Simulation summary

[DFT-PBE] MnS (I4̄m2, tetragonal), ε_biax = -2.25% in the (001) plane: a-axis length = 3.824 Å, c = 5.543 Å, mass per unit volume = 3.564 g/cc, ⟨dNN⟩ = 2.361 Å, smallest first-neighbour distance of manganese = 2.361 Å, maximum first-shell bond length around manganese = 2.361 Å; vs experiment: unstrained MnS (cubic, Fm-3m): density 3.99 g/cm³ (theoretical density)
[DFT-PBEsol] Cd3Hg3S5Se (Cm): mass per unit volume = 6.333 g/cc, ⟨dNN⟩ = 2.545 Å, a-axis length = 20.59 Å, lattice constant b = 4.178 Å, c = 7.232 Å, cell angle beta (conventional cell) = 96.71 deg
[DFT (LDA)] ordered Si₀.₅Ge₀.₅ (Pmma, orthorhombic): bulk modulus B0 = 85 GPa
[MACE-MPA-0 (machine-learned potential)] AgSi₃ (P6₃/mmc, hexagonal): lowest q = 0 optical phonon frequency ν_opt (minus sign if imaginary) = -58.68 cm-1
[MACE-MPA-0 (machine-learned potential)] TiMoCo₃Al₃ (R3̄m, rhombohedral): single-crystal elastic constant C44 = 48.92 GPa, νH = 0.319, polycrystalline longitudinal sound velocity = 5.979 km/s, polycrystalline transverse sound velocity = 3.084 km/s, Debye temperature from elastic wave velocities = 435.1 K
[PET-OMAD-S (machine-learned potential)] KYPdO₃ (Imm2, orthorhombic): volume per atom = 14 Å³/atom
[SevenNet-0 (machine-learned potential)] ordered Si₀.₆₂₅Ge₀.₃₇₅ (P4̄3m, cubic) (remark: without LO-TO splitting): highest optical phonon frequency at Γ = 368 cm-1
[rVV10] Ge₂Sc₂Te₅ (P3̄m1, trigonal): hole conductivity effective mass (directional harmonic mean) = 0.804 m₀